Simulation summary

DFT (PBEsol) run on ordered TaAs0.4P0.6 (P-6m2), S_P (site 2 of 2), substituted fraction x = 1/9 finished: D(E) averaged from about 0.4 eV below to about 0.4 eV above EF = 0.180 states/eV per atom
PBEsol+D3(BJ) run on RbHS (P21/m), (010) surface, 10.1 Å film finished: ionization energy = 4.5 eV
mBEEF run on (010) cadmium stannate surface (C2/m), d_slab = 8.2 Å (remark: doubtful: it includes the strain energy of another functional's geometry) finished: surface formation energy = 0.9 J/m2
WC run on (100) SrCuCrAs2 surface (I-4m2), d_slab = 6.0 Å finished: total magnetic moment per atom = 0.6 μ_B/atom